AlBr3 adsorbed on W(110); rev-vdW-DF2 (remark: a pose with a barely broken bond is lower; some starts fell apart, so it may be short-lived); minimum bond length from adsorbed-species aluminum to surface tungsten 2.67 angstrom; minimum bond length from adsorbed-species bromine to surface tungsten 2.85 angstrom; longest Al–Br bond in the adsorbed species 2.43 angstrom
AlMe2Cl adsorbed on bare tetragonal W2N(001), of the β-Mo2N type, coverage 0.68 per nm², intact; r2SCAN+rVV10 (remark: the surface is metastable, as it has a lower form); min. d(Al–W), adsorbate Al to surface W 2.58 angstrom; min. d(Cl–W), adsorbate Cl to surface W 2.54 angstrom; min. d(C–W), adsorbate C to surface W 2.30 angstrom; largest change in Al-C bond length on adsorption 0.334 angstrom; largest change in Al-Cl bond length on adsorption 0.280 angstrom; largest change in C-H bond length on adsorption 0.026 angstrom